Within PBE0-D3(BJ)//ωB97X-D3(BJ), gaseous Co(SiHCl2)Cl (remark: a ground state's spin is unsure) is found to have a spin-state splitting ΔEDQ = E(doublet) − E(quartet) of 28.1 kJ/mol.